Pd4NiPt4 (space group I4/mmm) by DFT-PBEsol -> electronic density of states near the Fermi level (within about 0.4 eV) 1.568 states/eV per atom, DOS spin polarization near EF -17.26 %, GH 72.56 GPa, isotropic Young's modulus in the Voigt–Reuss–Hill (VRH) scheme 197.7 GPa, elastic stiffness coefficient c11 364.6 GPa, elastic stiffness coefficient c12 155.6 GPa
filled skutterudite SrPt4Ge12, Al_Ge, 1/24 substitution by PET-MAD-S 1.6 (machine-learned potential) -> ΔE_sub -0.14 eV
intermetallic Mg3Zr4, slab cut parallel to the (101) plane, film thickness ~9 Å, {771}-oriented with respect to the parent cubic axes, In in place of the outermost Mg by DFT-HSE06 -> electronic density of states near the Fermi level (within about 0.2 eV) 0.696 states/eV per atom
intermetallic YNi4ZnSn2(11-20) surface (space group R-3m, #166), 8.4 Å thick layer by GAM -> WF 4.11 eV
intermetallic SrAu4Zn6 (space group P-6m2, #187), Cd_Au (9-fold site), 12.5% Cd doping by DFT-r2SCAN -> electronic density of states near the Fermi level (within about 0.4 eV) 0.357 states/eV per atom
ordered Hf0.25Zr0.75P (space group P3m1, #156) by DFT-HSE06 -> electronic density of states near the Fermi level (within about 0.4 eV) 0.238 states/eV per atom
zirconium cobalt selenide (Zr6CoSe2) (space group P31m, #157), Co_Zr^0 (14-fold site), 27-atom supercell, referenced to the pure elements by DFT-PBEsol -> formation energy 1.22 eV
intermetallic ZrIrCoZn(110) surface (space group F-43m, #216), 10.8 Å thick layer by MACE-MPA-0 (machine-learned potential) -> surface energy γ 1.72 J m⁻²